First-principles data

- a free-standing (010) film of 6 cation layers cut from antipolar orthorhombic (Pbca) HfO2, indexed on a 10.0 × 5.2 × 5.0 Å cell, with 2 × (O replaced by NH) on each face per 50 Å² cell: LDA on r2SCAN+rVV10 geometries (remark: not checked against measurements; the bare film is only metastable) energy change from the bare film (per O replaced by NH, taking up NH3 and giving off H2O, negative if favorable) 0.727 eV
- t-ZrO2 (110) slab in vacuum (P42/nmc, 6 cation layers), indexed on a 3.6 × 3.6 × 5.2 Å cell, with 1 HCl taken up on each face per 26 Å² cell: LDA on r2SCAN+rVV10 geometries (remark: not checked against measurements; the bare film is only metastable; it may have no barrier to the lower form; only metastable) energy change from the bare film (per HCl taken up, negative if favorable) -2.298 eV
- a free-standing (011) film of 8 cation layers cut from polar orthorhombic (Pca21) Hf0.5Zr0.5O2, polar axis c, Hf and Zr in alternate planes, with 2 H2O taken up on each face per 37 Å² cell: LDA on r2SCAN+rVV10 geometries (remark: the same calculation in r2SCAN+rVV10 missed its lab check; includes the effect of the field from its faces' net charge; the bare film is only metastable; it may have no barrier to the lower form; only metastable) energy change from the bare film (per H2O taken up, negative if favorable) -1.924 eV